Crystal	Symmetry	Case	experiment	Functional	Formation energy from the elements [eV/atom]
LiMn2PdN	P4/mmm	-	-	r²SCAN	-0.6
lithium perchlorate	P-43m	-	LiClO4 (Pnma): formation enthalpy -380.7 kJ/mol (298 K)	HSE06	-0.5
InNbI8	Cmcm	-	-	r2SCAN+rVV10	-0.5
BeMn2O4	P21/c	-	-	r2SCAN+U	-2.3
NbZn3Ga3	R-3m	-	-	r²SCAN	-0.2
Ba2LaNiO5	Ima2	-	-	r²SCAN	-2.6
Hf2HgSe	P63/mmc	-	-	r²SCAN	-0.6
Sr3Co2O6	C2/m	-	-	r2SCAN+U	-2.3
Al2Cr2S5	R-3m	-	-	r²SCAN	-1.1
In3S5	P-1	-	-	r²SCAN	-0.6
germanium monoarsenide	R3m	-	-	r2SCAN+D4	0.1
K2Ba2S3	I213	-	-	r²SCAN	-1.9
Tb4AsTe3	I4/mmm	-	-	r2SCAN+rVV10	-1.6
Rb2NaBF6	Fm-3m	-	-	r2SCAN0	-2.9
rock-salt SnSe	Fm-3m	-	SnSe (SOL-B): formation enthalpy -22.6 kcal/mol (298 K)	vdW-DF-cx	-0.4
Cs3As5O9	P31m	-	-	r2SCAN+rVV10	-1.6
RbAlSe2	I-42d	-	-	r2SCAN+rVV10	-1.3
matlockite (lead chloride fluoride)	-	-	formation enthalpy -534.7 kJ/mol (298 K)	r2SCANh	-2.0
Mn5Fe2S8	Pm	-	-	r2SCAN+rVV10	-0.9
NaLi2PO4	Cmc21	-	-	r²SCAN	-2.5
Li2ThSe3	R-3	-	-	rev-vdW-DF2	-1.5
Cr3B4	Immm	without spin polarization	Cr3B4 (orthorhombic, Immm): formation enthalpy -281.2 kJ/mol (298 K)	r²SCAN	-0.4
TaIr	Pm-3m	-	-	r²SCAN	-0.3
TlZn3PTe3	R3m	-	-	r2SCAN+rVV10	-0.4
Li3SbSe3	P63	-	-	GGA-PBE	-0.9
PrMg8Pt	P4/m	-	-	r²SCAN	-0.2
CmTiTa3C5	R3m	-	-	r²SCAN	-0.7
MgSnF4	P3m1	-	-	GGA-PBE	-2.8
LaScNiP2	P63mc	-	-	r²SCAN	-1.5
trimanganese silicide	Pm-3n	without spin polarization	Mn3Si (Fm-3m): formation enthalpy -25.6 kcal/mol (298 K)	GGA-PBE	-0.2
CrVO3	R-3	-	-	r2SCAN+rVV10	-2.6
(SOCl2)(PO2Cl3)	P1	-	-	r2SCAN+rVV10	-0.9